antiperovskite Fe3PtN: theory against experiment

Net moment: calculated: PBEsol+SOC 1.607 μB/atom; r²SCAN+SOC 1.745 μB/atom; OFR2 1.65 μB/atom; DFT-LDA 1.61 μB/atom; r²SCAN+rVV10 1.744 μB/atom; TPSS 1.643 μB/atom; TM 1.649 μB/atom; GGA-PBEsol 1.574 μB/atom; r2SCAN meta-GGA 1.746 μB/atom; LDA (VWN) 1.563 μB/atom; SCAN 1.762 μB/atom | measured: 1.58 μB (saturation moment per atom, fcc); 1.55 μB (saturation moment per atom)
Lattice constant a: calculated: r2SCAN meta-GGA 3.847 Å; GGA-PBEsol 3.797 Å | measured: 3.857 Å (cubic, 293 K)